With r²SCAN, we obtain for manganese solute at the Σ11[1-10](332) symmetrical tilt grain boundary in face-centered cubic copper (one impurity atom per 1.20 nm²) (remark: only its sign was checked against measurements) a Rice-Wang change in the work of separation per solute atom (negative if embrittling) (solute at its most stable site on either fracture surface) of 0.08 eV and a change in the work of separation per area (solute at its most stable site on either fracture surface) of 0.01 J/m².
With GGA-PBEsol, we obtain for N at the Σ11 (113)[1-10] symmetric tilt grain boundary in bcc Mo (one impurity atom per 0.99 nm²) (remark: only its sign in r2SCAN was checked against measurements) a Rice-Wang change in the work of separation per solute atom (negative if embrittling) (solute left where the cleavage finds it) of 0.32 eV.
Calculations on chlorine impurity at the (11-21)[1-100] symmetric tilt boundary in hexagonal close-packed ruthenium (one impurity atom per 0.84 nm²) with r²SCAN (remark: only its sign was checked against measurements; the host has moments that may be an artifact) yield a Rice-Wang change in the work of separation per solute atom (negative if embrittling) (solute at its most stable site on either fracture surface) of -5.55 eV and a change in the work of separation per area (solute at its most stable site on either fracture surface) of -1.06 J/m².